Simulation summary

* TaWNi12Ga2 (I4/mmm, no. 139): r²SCAN volume 11.4 Å³ per atom
* InAl3As2P2 (Pm, no. 6), fixed GaAl3As2P2 cell: vdW-DF2 mean electron mass 0.34 electron masses